| Compound | Symmetry | Case | Theory | Remark | Result |
|---|---|---|---|---|---|
| SrLaGaO4 | I4mm | under biaxial strain of +0.75% in the (110) plane | PET-OMat-S+D3(BJ) (machine-learned potential) | - | E_strained − E_unstrained 1.269 meV atom⁻¹; mean in-plane stress (negative in compression) 1.981 GPa |
| YTiZr2 | P3m1 | - | MACE-MPA-0 (machine-learned potential) | - | compression modulus 69 GPa |
| Ga3AsSb2 | Imm2 | [010], [001] shear strain component = +3.6% | r²SCAN | - | ⟨dNN⟩ 2.524 Å; shortest Ga nearest-neighbour distance 2.445 Å; longest center-to-vertex distance in the Ga coordination polyhedron 2.675 Å |
| Li4AgCl5 | R-3m | -1% [11-20] uniaxial strain | PET-OMAD-S (machine-learned potential) | - | E_strained − E_unstrained 0.257 meV atom⁻¹; uniaxial stress (+ tensile, − compressive) -0.479 GPa |
| NiF2 | P42/mnm | same cell size and shape as MnF2 | LDA | - | magnetic moment 0.00 Bohr magnetons per atom |
| MgFBr | P63/mmc | -1.2% uniaxial strain along [1-100] | HSE06 | - | theoretical smallest direct gap 5.170 eV |
| WV3O8 | Cmmm | - | SevenNet-l3i5 (machine-learned potential) | without LO-TO splitting | highest-frequency Γ mode without LO–TO splitting 820 1/cm |
| TiBiAl2O6 | R3 | [11-20], [1-100] shear strain component = +3% | PBEsol | - | magnetic moment 0.10 Bohr magnetons per atom |